transition-state theory on ωB97M-V//r2SCAN+rVV10 gives the reaction O-H* + HfI4 → O-HfI3* + HI at a full inhibitor layer of butylphosphonic acid (bound by BuPO3H2 + OH* → PC4H10O3* + H2O; 3.4 per nm²) on OH-terminated amorphous SiO2 (4.1 OH nm⁻²) (surface cell area 1.45 nm², p = 10 Pa) (remark: not checked against measurements; an unconfirmed saddle; one patch of a glass that a learned potential made; the separated products may be too high; the slab has a lower form; with estimated vibrations) a log10 of the net rate per site in s⁻¹, ignoring competing reactions (150 °C) of -19.5, a log10 of the net rate per site in s⁻¹, ignoring competing reactions (250 °C) of -13.3 and a log10 of the net rate per site in s⁻¹, ignoring competing reactions (350 °C) of -9.1.

transition-state theory on optB88-vdW//r2SCAN+rVV10 predicts that the reaction Ge-H* + SiH3Cl → Ge-SiH3* + HCl on dimerized Ge(100)-(2×1) surface saturated with one H atom per dimer atom (surface cell area 1.28 nm², p = 10 Pa) (remark: r2SCAN+rVV10 missed its lab check on sticking probabilities; with estimated vibrations) has a log10 of the net rate per site in s⁻¹, ignoring competing reactions (150 °C) of -13.2, a log10 of the net rate per site in s⁻¹, ignoring competing reactions (250 °C) of -10.3, a log10 of the net rate per site in s⁻¹, ignoring competing reactions (350 °C) of -8.3 and a log10 of the net rate per site in s⁻¹, ignoring competing reactions (450 °C) of -6.9.

transition-state theory on optB88-vdW//r2SCAN+rVV10 predicts that the reaction O-H* + HfCp(OMe)3 → O-Hf(C5H5)(OMe)2* + MeOH (HfCp(OMe)3 = (cyclopentadienyl)trimethoxohafnium) at a full inhibitor layer of bis(dimethylamino)dimethylsilane (bound by SiMe2(NMe2)2 + H* → SiC4H12N* + C2H7N; 1.7 per nm²), less one molecule per cell, on OH-terminated amorphous HfO2 (6.7 OH nm⁻²) (surface cell area 1.19 nm², p = 10 Pa) (remark: not checked against measurements; one patch of a glass that a learned potential made; with estimated vibrations) has a log10 of the net rate per site in s⁻¹, ignoring competing reactions (150 °C) of 4.1, a log10 of the net rate per site in s⁻¹, ignoring competing reactions (250 °C) of 4.1 and a log10 of the net rate per site in s⁻¹, ignoring competing reactions (350 °C) of 4.0.

transition-state theory on r2SCAN+rVV10 gives the reaction Ru(PhEt)(Et-chd) → Ru(PhEt)* + Et-chd* (Ru(PhEt)(Et-chd) = (1-ethyl-1,4-cyclohexadiene)(ethylbenzene)ruthenium) at a full inhibitor layer of (dimethylamino)trimethylsilane (bound by SiMe3(NMe2) → SiC5H14N* + ½ H2; 1.9 per nm²), less one molecule per cell, on clean Ru(0001) (surface cell area 1.57 nm², p = 10 Pa) (remark: not checked against measurements; a by-product's leaving isn't counted; from a constrained structure, not a true saddle; the inhibitors move aside, over an unknown barrier; the product can fall back, so it assumes a further step that takes 1 s; with estimated vibrations) a log10 of the net rate per site in s⁻¹, ignoring competing reactions (150 °C) of -1.6, a log10 of the net rate per site in s⁻¹, ignoring competing reactions (250 °C) of -1.6 and a log10 of the net rate per site in s⁻¹, ignoring competing reactions (350 °C) of -1.6.

transition-state theory on optB88-vdW//r2SCAN+rVV10 gives the reaction [C4H7O]* + RuCp2 → C5H5* + [C4H7O]Ru(C5H5)* (RuCp2 = bis(cyclopentadienyl)ruthenium) at a full inhibitor layer of butanal (bound by butanal → C4H7O* + ½ H2; 5.6 per nm²), less one molecule per cell, on clean TiN(100) (surface cell area 1.78 nm², p = 10 Pa) (remark: not checked against measurements; from a constrained structure, not a true saddle; the constraint may raise the top; the product can fall back, so it assumes a further step that takes 1 s; with estimated vibrations) a log10 of the net rate per site in s⁻¹, ignoring competing reactions (150 °C) of -31.8, a log10 of the net rate per site in s⁻¹, ignoring competing reactions (250 °C) of -25.7 and a log10 of the net rate per site in s⁻¹, ignoring competing reactions (350 °C) of -22.9.

transition-state theory on rev-vdW-DF2//r2SCAN+rVV10 gives the reaction Mo(MeCp)(CO)2(NO) → Mo(MeCp)(CO)(NO)* + CO* (Mo(MeCp)(CO)2(NO) = dicarbonyl(methylcyclopentadienyl)(nitrosyl)molybdenum) on bare Co(0001) (0.84 nm² cell, gas at 10 Pa) (remark: this method missed its lab check on sticking probabilities; a higher saddle may lie on the way; the product can fall back, so it assumes a further step that takes 1 s) a log10 of the net rate per site in s⁻¹, ignoring competing reactions (150 °C) of 2.9, a log10 of the net rate per site in s⁻¹, ignoring competing reactions (250 °C) of 2.5, a log10 of the net rate per site in s⁻¹, ignoring competing reactions (350 °C) of 2.2 and a log10 of the net rate per site in s⁻¹, ignoring competing reactions (450 °C) of 2.1.

transition-state theory on rev-vdW-DF2//r2SCAN+rVV10 gives the reaction N-H* + SnCl4 → N-SnCl3* + HCl on amorphous Si2N2O with 1.7 NH2, 3.4 OH and 3.4 NH per nm² (1.18 nm² cell, gas at 10 Pa) (remark: this method missed its lab check on sticking probabilities; a higher saddle may lie on the way; an upper limit; its edge-sharing tetrahedra may be unusually reactive; one patch of a glass that a learned potential made; the slab has a lower form) a log10 of the net rate per site in s⁻¹, ignoring competing reactions (150 °C) of 0.8, a log10 of the net rate per site in s⁻¹, ignoring competing reactions (250 °C) of 0.9, a log10 of the net rate per site in s⁻¹, ignoring competing reactions (350 °C) of 0.7 and a log10 of the net rate per site in s⁻¹, ignoring competing reactions (450 °C) of 0.5.

transition-state theory on optB88-vdW//r2SCAN+rVV10 predicts that the reaction MoOCl3* + H2 → MoHCl3(OH)* on amorphous Al2O3 with 7.2 OH per nm², carrying the product of O-H* + MoOCl4 → O-MoOCl3* + HCl (1.11 nm² cell, gas at 10 Pa) (remark: not checked against measurements; one patch of a glass that a learned potential made; the product can fall back, so it assumes a further step that takes 1 s; the slab has a lower form; with estimated vibrations) has a log10 of the net rate per site in s⁻¹, ignoring competing reactions (150 °C) of -19.7, a log10 of the net rate per site in s⁻¹, ignoring competing reactions (250 °C) of -16.7, a log10 of the net rate per site in s⁻¹, ignoring competing reactions (350 °C) of -15.9 and a log10 of the net rate per site in s⁻¹, ignoring competing reactions (450 °C) of -15.3.

transition-state theory on r2SCAN+rVV10 gives the reaction C4H9* → C4H8 + H* at a full inhibitor layer of butanethiol (bound by BuSH → C4H9* + S* + ½ H2; 2.7 per nm²) on clean W(110) (1.48 nm² of surface per supercell) (remark: this method missed its lab check on layers' densities and losses; the loss may only thin the layer) a log10 of the net rate per site in s⁻¹, ignoring competing reactions (150 °C) of 3.1, a log10 of the net rate per site in s⁻¹, ignoring competing reactions (250 °C) of 6.0, a log10 of the net rate per site in s⁻¹, ignoring competing reactions (350 °C) of 8.0 and a log10 of the net rate per site in s⁻¹, ignoring competing reactions (450 °C) of 9.3.

transition-state theory on r2SCAN+rVV10 gives the reaction RuO4 → RuO4* (in which the surface's Si-N bond parts) at a full inhibitor layer of acetylacetone (enol) (bound by Hacac + NH2* → C5H7O2* + NH3; 3.4 per nm²) on amorphous Si3N4 with 4.3 NH2 and 4.3 NH per nm² (1.16 nm² cell, gas at 10 Pa) (remark: not checked against measurements; from a constrained structure, not a true saddle; its edge-sharing tetrahedra may be unusually reactive; one patch of a glass that a learned potential made; the final products' energy is unknown; the slab has a lower form; with estimated vibrations) a log10 of the net rate per site in s⁻¹, ignoring competing reactions (150 °C) of -27.5, a log10 of the net rate per site in s⁻¹, ignoring competing reactions (250 °C) of -22.1 and a log10 of the net rate per site in s⁻¹, ignoring competing reactions (350 °C) of -18.4.

transition-state theory on HSE06-D3(BJ)//r2SCAN+rVV10 predicts that the reaction O-H* + HfCl4 → O-HfCl3* + HCl at a full inhibitor layer of (dimethylamino)trimethylsilane (bound by SiMe3(NMe2) + H* → SiC3H9* + C2H7N; 3.4 per nm²), less one molecule per cell, on OH-terminated amorphous TiO2 (4.1 OH nm⁻²) (surface cell area 1.46 nm², p = 10 Pa) (remark: not checked against measurements; one patch of a glass that a learned potential made; with estimated vibrations) has a log10 of the net rate per site in s⁻¹, ignoring competing reactions (150 °C) of 1.6, a log10 of the net rate per site in s⁻¹, ignoring competing reactions (250 °C) of 3.6 and a log10 of the net rate per site in s⁻¹, ignoring competing reactions (350 °C) of 4.0.

transition-state theory on rev-vdW-DF2//r2SCAN+rVV10 predicts that the reaction Hf(NEtMe)4 → Hf(NEtMe)3* + NEtMe* (Hf(NEtMe)4 = tetrakis(ethylmethylamido)hafnium) at a full inhibitor layer of butylphosphonic acid (bound by BuPO3H2 → PC4H10O3* + ½ H2; 5.4 per nm²), less one molecule per cell, on bare Cu(111) (1.48 nm² cell, gas at 10 Pa) (remark: not checked against measurements; a surface atom is drawn up, over an unknown barrier; from a constrained structure, not a true saddle; the final products' energy is unknown; the inhibitors move aside, over an unknown barrier; the reference layer relaxed to a lower form; with estimated vibrations) has a log10 of the net rate per site in s⁻¹, ignoring competing reactions (150 °C) of -43.4, a log10 of the net rate per site in s⁻¹, ignoring competing reactions (250 °C) of -36.2 and a log10 of the net rate per site in s⁻¹, ignoring competing reactions (350 °C) of -31.3.

transition-state theory on ωB97M-V//r2SCAN+rVV10 gives the reaction [C6H5N]H* + Hf(NMe2)4 → [C6H5N]Hf(NMe2)3* + HNMe2 (Hf(NMe2)4 = tetrakis(dimethylamido)hafnium) at a full inhibitor layer of aniline (bound by aniline + OH* → C6H6N* + H2O; 3.9 per nm²) on OH-terminated amorphous Ta2O5 (4.7 OH nm⁻²) (surface cell area 1.27 nm², p = 10 Pa) (remark: not checked against measurements; from a constrained structure, not a true saddle; one patch of a glass that a learned potential made; the slab has a lower form; with estimated vibrations) a log10 of the net rate per site in s⁻¹, ignoring competing reactions (150 °C) of -12.9, a log10 of the net rate per site in s⁻¹, ignoring competing reactions (250 °C) of -11.7 and a log10 of the net rate per site in s⁻¹, ignoring competing reactions (350 °C) of -10.9.

transition-state theory on r2SCAN+rVV10 predicts that the reaction HfCl4 → HfCl3* + Cl* on clean Rh(111) (surface cell area 0.99 nm², p = 10 Pa) (remark: this method missed its lab check on sticking probabilities; r2SCAN+rVV10's magnetism here may be an artefact; the product can fall back, so it assumes a further step that takes 1 s) has a log10 of the net rate per site in s⁻¹, ignoring competing reactions (150 °C) of -0.7, a log10 of the net rate per site in s⁻¹, ignoring competing reactions (250 °C) of -0.4, a log10 of the net rate per site in s⁻¹, ignoring competing reactions (350 °C) of -0.3 and a log10 of the net rate per site in s⁻¹, ignoring competing reactions (450 °C) of -0.2.

transition-state theory on rev-vdW-DF2//r2SCAN+rVV10 gives the reaction MoOCl4 → MoCl4* + O* at a full inhibitor layer of butanal (bound by butanal → C4H7O* + ½ H2; 5.9 per nm²) on clean Mo(110) (surface cell area 1.54 nm², p = 10 Pa) (remark: not checked against measurements; a product has no bond to the surface, and might desorb; an unconfirmed saddle; each molecule is taken to wait as the bound ion; its electronic state is in doubt; the adsorbed precursor is ionized, so this holds only at about one per cell; the product can fall back, so it assumes a further step that takes 1 s; with estimated vibrations) a log10 of the net rate per site in s⁻¹, ignoring competing reactions (250 °C) of -10.3, a log10 of the net rate per site in s⁻¹, ignoring competing reactions (400 °C) of -6.4 and a log10 of the net rate per site in s⁻¹, ignoring competing reactions (550 °C) of -6.4.

transition-state theory on HSE06-D3(BJ)//r2SCAN+rVV10 gives the reaction [C2H3O2]* + HfCl4 → Cl* + [C2H3O2]HfCl3* at a full inhibitor layer of acetic acid (bound by AcOH + OH* → C2H3O2* + H2O; 5.7 per nm²) on w-CoO(0001) with a bridging OH density of 5.7 × 10¹⁴ cm⁻² (Co native oxide model) (surface cell area 1.40 nm², p = 10 Pa) (remark: not checked against measurements; a higher saddle may lie on the way; an unconfirmed saddle; in the adsorbed product the ligand only bridges to the surface; the product can fall back, so it assumes a further step that takes 1 s; with estimated vibrations) a log10 of the net rate per site in s⁻¹, ignoring competing reactions (150 °C) of 3.0, a log10 of the net rate per site in s⁻¹, ignoring competing reactions (250 °C) of 1.3 and a log10 of the net rate per site in s⁻¹, ignoring competing reactions (350 °C) of -0.9.